DFT results

Within DFT (LDA), orthorhombic Ge₂HfO₈Ti (space group No. 44) (remark: doubtful: it includes the strain energy of another functional's geometry) is found to have a ΔEf of -2.78 eV atom⁻¹.
Within SevenNet-0 (machine-learned potential), tetragonal HfRh₃TiY (space group No. 139) is found to have a ΔEf of -0.87 eV atom⁻¹.
trigonal Al₂AsSb (space group No. 156) was studied in DFT (LDA) (remark: doubtful: it includes the strain energy of another functional's geometry), where its ΔEf equals -0.26 eV atom⁻¹.
Within DFT (PBEsol), monoclinic Co₅Pt₂ (space group No. 12) is found to have a ΔEf of -0.04 eV atom⁻¹.
rhombohedral Cu₂Ni₃Ru₂ (space group No. 160) was studied in DFT (r2SCAN) (remark: doubtful), where its ΔEf equals 0.14 eV atom⁻¹.
monoclinic O₈SrV₃ (space group No. 12) was studied in hybrid DFT (HSE06) (remark: doubtful: it includes the strain energy of another functional's geometry), where its ΔEf equals -2.67 eV atom⁻¹.
Within DFT (r2SCAN), orthorhombic Pt₃Ta₂Ti₃ (space group No. 65) is found to have a ΔEf of -0.65 eV atom⁻¹.
Within WC, trigonal CuF₆NaTi (space group No. 149) (remark: doubtful: it includes the strain energy of another functional's geometry) is found to have a ΔEf of -2.75 eV atom⁻¹.
Within DFT (PBEsol), Mg2CdSe3 (space group C2/m) is found to have a ΔEf of -0.99 eV atom⁻¹.
Cu2O (space group Cmcm) was studied in DFT (LDA) (remark: doubtful: it includes the strain energy of another functional's geometry), where its ΔEf equals -0.33 eV atom⁻¹. As measured, Cu2O (cubic, Pn-3m) has a formation enthalpy of -166.7 kJ/mol (298 K).
Within hybrid DFT (HSE06), monoclinic Ba₂IrO₆Sr (space group No. 12) is found to have a ΔEf of -2.10 eV atom⁻¹.
Within rev-vdW-DF2, orthorhombic As₂In₅PSb₂ (space group No. 44) is found to have a ΔEf of -0.12 eV atom⁻¹.